Calculated properties

pyridine adsorbed on Si(100)-(2×1), with one F on each dimer atom, coverage 0.85 per nm², intact
functional: RPBE-D3//r²SCAN+rVV10
remark: not checked against measurements; at best metastable, as a reacted form is lower in r2SCAN+rVV10
ΔE_ads (negative means binding): -0.36 eV

MoF6 on the chlorinated monoclinic HfO2(-111) slab, terminal Cl at 2.3 nm⁻² and bridging Cl at 6.9 nm⁻², coverage 0.76 per nm², intact
functional: RPBE-D3//r²SCAN+rVV10
remark: not checked against measurements
ΔE_ads (negative means binding): -0.30 eV

F* on Ru(0001) with 9.8 pre-adsorbed NH* per nm², 1.02 nm² cell
functional: r²SCAN+rVV10//rev-vdW-DF2
remark: the same calculation in rev-vdW-DF2 missed its lab check on clean surfaces; the layer rearranges into a higher form than its reference, and a lower one may exist
binding energy to the surface (negative if bound): -4.19 eV
weakening of adsorption relative to the clean surface (positive if weaker): 0.03 eV

SiMe3(OEt) adsorbed on amorphous SiO2 with 4.1 OH per nm², coverage 0.69 per nm², intact
functional: rev-vdW-DF2//r²SCAN+rVV10
remark: the same calculation in r2SCAN+rVV10 missed its lab check; one small patch, and a learned potential made the glass; the surface is metastable, as it has a lower form
ΔE_ads (negative means binding): -0.97 eV